compound  system  functional  remark  result
MoF$_6$* + Al* -> MoF$_5$* + AlF* on Mo (110)  -  harmonic transition-state theory on optB88-vdW//rev-vdW-DF2  the same calculation in rev-vdW-DF2 missed its lab check on barriers; an adsorbed state has a lower form, perhaps behind a barrier; the barrier may be too low, as DFT didn't follow the whole path  log10 of the forward rate constant in s⁻¹ (200 °C, per site at unit coverages) 10.7; log10 of the forward rate constant in s⁻¹ (300 °C, per site at unit coverages) 11.1; log10 of the forward rate constant in s⁻¹ (400 °C, per site at unit coverages) 11.3
acac* + HCOOH* → Hacac* + HCOO* on Ru(0001)  Hacac: acetylacetone (enol), acac: acetylacetonate  harmonic transition-state theory on optB88-vdW//rev-vdW-DF2  the same calculation in rev-vdW-DF2 missed its lab check on barriers  log10 of the forward rate constant in s⁻¹ (200 °C, per site at unit coverages) 12.7; log10 of the forward rate constant in s⁻¹ (300 °C, per site at unit coverages) 12.6; log10 of the forward rate constant in s⁻¹ (400 °C, per site at unit coverages) 12.6; log10 of the backward rate constant in s⁻¹ (300 °C, per site at unit coverages) 8.8